## zinc-blende GeSi, Ca-on-Ge substitution (Ca_Ge)
HSE06 results
d_min(Ca–Si), q = +1: 2.74 Å
magnitude of the Ca displacement from its lattice site for defect charge +1: 1.17 Å